Simulation summary

clean NiAl(110), surface Al atom (bonded to 6 Ni and 2 Al, and to N of the adsorbate; 0.3 Å above the adsorbate-free surface's top heavy atom) beside intact adsorbed NMe3, θ = 1.08 nm⁻²
functional: r²SCAN ΔSCF on r²SCAN+rVV10 geometries
remark: its lab check passed, but had no case like this; its calibration, in a metal, may not carry over
Fermi-referenced Al 2p3/2 XPS binding energy calibrated to a single measured peak: 72.71 eV

amorphous Al2O3 with 7.2 OH per nm², surface Al atom (bonded to 4 O, and to Si of the adsorbate; 1.4 Å below the adsorbate-free surface's top heavy atom) beside reacted SiH2 (turned into H3OSi (with OH from the slab, on Al)), coverage 0.90 per nm²
functional: r²SCAN ΔSCF on r²SCAN+rVV10 geometries
remark: its lab check passed, but had no case like this; one small patch, and a learned potential made the glass; the surface is metastable, as it has a lower form; its calibration, in a metal, may not carry over; other products may be lower
Al 2p3/2 BE (vs. E_vac of the adsorbate-free surface, one-point calibration to experiment): 79.22 eV

clean RuAl(110), surface Al atom (bonded to 6 Ru and 4 Al, and to O of the adsorbate; 0.2 Å below the adsorbate-free surface's top heavy atom) beside intact adsorbed WOCl4, θ = 1.00 nm⁻²
functional: r²SCAN ΔSCF on r²SCAN+rVV10 geometries
remark: its lab check passed, but had no case like this; its calibration, in a metal, may not carry over; at best metastable, as a reacted form is lower
Fermi-referenced Al 2p3/2 XPS binding energy calibrated to a single measured peak: 72.06 eV